Computed values

| crystal | symmetry | case | method | density of states within about 0.2 eV of the Fermi level [states/eV per atom] | mean Fermi velocity [10⁵ m/s] |
|---|---|---|---|---|---|
| orthorhombic TaMoN₂ | Imm2 | - | PBEsol | 0.341 | 5.081 |
| SiTi | I-4m2 | on the lattice of SiSn | PBE | 0.534 | 2.967 |